DFT results

crystal; space group; case; theory; remark; result
Hf₂TlC MAX phase; -; boron-for-carbon substitution, on 1 of 8 sublattice sites; vdW-DF-C09; -; D(E) averaged from about 0.4 eV below to about 0.4 eV above EF 0.310 states/eV per atom
AuCu₆Sn₅; P-6m2, hexagonal; platinum-for-copper substitution (site 1 of 3), on 1 of 18 sublattice sites; r2SCAN+rVV10; -; D(E) averaged from about 0.4 eV below to about 0.4 eV above EF 0.339 states/eV per atom
Co4Al13; Pnnm; Ga substituting for Al (site 8 of 15), 1 in 78; DFT (r2SCAN); -; D(E) averaged from about 0.4 eV below to about 0.4 eV above EF 0.293 states/eV per atom
Mn3AuN; Pm-3m; C substituting for N, 1 in 8; hybrid DFT (HSE06); not the ground state; "D(E) averaged from about 0.4 eV below to about 0.4 eV above EF 0.234 states/eV per atom; spin polarization P close to the Fermi level -54.22 %; total spin moment per cell 92.26 μ_B; largest on-site spin moment 3.742 μ_B"
Mo₂Ge₃; C2/m, monoclinic; -; DFT (r2SCAN); -; D(E) averaged from about 0.4 eV below to about 0.4 eV above EF 0.521 states/eV per atom
PtPd₈; I4/mmm, tetragonal; neutral boron interstitial defect, 27-site supercell; HSE12; -; D(E) averaged from about 0.4 eV below to about 0.4 eV above EF 0.982 states/eV per atom
Co7Ge2Si2; P-6m2; neutral Ge interstitial, 33-atom cell; OFR2; -; "D(E) averaged from about 0.4 eV below to about 0.4 eV above EF 0.814 states/eV per atom; spin polarization P close to the Fermi level -24.95 %; largest on-site spin moment 1.018 μ_B"
FeCo₂PdNi₄; P-4m2, tetragonal; gold-for-nickel substitution (next to 4 Co, 4 Ni and 4 Pd), on 1 of 16 sublattice sites; DFT (r2SCAN); -; "D(E) averaged from about 0.4 eV below to about 0.4 eV above EF 0.756 states/eV per atom; spin polarization P close to the Fermi level -63.41 %; total spin moment per cell 38.73 μ_B; largest on-site spin moment 3.070 μ_B"
Mg₃Y₃PtCuZn; P3, trigonal; neutral interstitial magnesium, 27-site supercell; AM05; -; D(E) averaged from about 0.4 eV below to about 0.4 eV above EF 0.684 states/eV per atom
Mo₃Sb₇ (molybdenum antimonide); Im-3m, cubic; tungsten-for-molybdenum substitution, dopant: W, 8.33%; DFT (r2SCAN); -; D(E) averaged from about 0.4 eV below to about 0.4 eV above EF 0.812 states/eV per atom
FeCo₂NiB₄; Pm, monoclinic; aluminum-for-iron substitution, on 1 of 4 sublattice sites; DFT (r2SCAN); -; D(E) averaged from about 0.4 eV below to about 0.4 eV above EF 0.387 states/eV per atom
TiBiSe₂; P-6m2, hexagonal; -; DFT (r2SCAN); -; "D(E) averaged from about 0.4 eV below to about 0.4 eV above EF 0.370 states/eV per atom; spin polarization P close to the Fermi level 26.71 %; largest on-site spin moment 0.729 μ_B"
Mo₃VS₄Te₄; Imm2, orthorhombic; neutral molybdenum vacancy defect (4-fold site), 24-site supercell; DFT-LDA; -; D(E) averaged from about 0.4 eV below to about 0.4 eV above EF 0.410 states/eV per atom
Sr₂Pt₄Ga₃Bi; C222, orthorhombic; neutral gallium vacancy defect (4-fold site), 30-site supercell; DFT (r2SCAN); -; D(E) averaged from about 0.4 eV below to about 0.4 eV above EF 0.454 states/eV per atom
Hf₄C₃S; R-3m, rhombohedral; -; HISS; -; D(E) averaged from about 0.4 eV below to about 0.4 eV above EF 0.276 states/eV per atom
Cu₈GaAl₂; P-1, triclinic; gold-for-copper substitution (site 3 of 4), on 1 of 24 sublattice sites; DFT (PBEsol); -; D(E) averaged from about 0.4 eV below to about 0.4 eV above EF 0.263 states/eV per atom
WRuCo₂; P4/mmm, tetragonal; neutral tungsten antisite on the ruthenium site, 32-site supercell; WC; -; D(E) averaged from about 0.4 eV below to about 0.4 eV above EF 0.884 states/eV per atom
CoTeS₂; R-3m, rhombohedral; -; optB86b-vdW; -; D(E) averaged from about 0.4 eV below to about 0.4 eV above EF 0.493 states/eV per atom
AgSn₄; C2/m, monoclinic; neutral silver vacancy defect, 30-site supercell; DFT (r2SCAN); -; D(E) averaged from about 0.4 eV below to about 0.4 eV above EF 0.425 states/eV per atom
Zr2Ti5NiSi8; Pm; neutral O interstitial, 32-atom cell; vdW-DF-cx; -; D(E) averaged from about 0.4 eV below to about 0.4 eV above EF 0.487 states/eV per atom
rock salt cerium monoxide; -; neutral oxygen vacancy defect, 32-site supercell; DFT (r2SCAN); -; D(E) averaged from about 0.4 eV below to about 0.4 eV above EF 1.878 states/eV per atom
Hf₈CN₄; R-3m, rhombohedral; -; DFT (r2SCAN); -; D(E) averaged from about 0.4 eV below to about 0.4 eV above EF 0.419 states/eV per atom
RhCu₈; I4/mmm, tetragonal; platinum-for-copper substitution (next to 10 Cu and 2 Rh), on 1 of 24 sublattice sites; DFT-LDA; -; D(E) averaged from about 0.4 eV below to about 0.4 eV above EF 0.504 states/eV per atom
Sc₆N₅; C2/m, monoclinic; neutral nitrogen vacancy defect (site 2 of 3), 33-site supercell; DFT (r2SCAN); -; D(E) averaged from about 0.4 eV below to about 0.4 eV above EF 0.262 states/eV per atom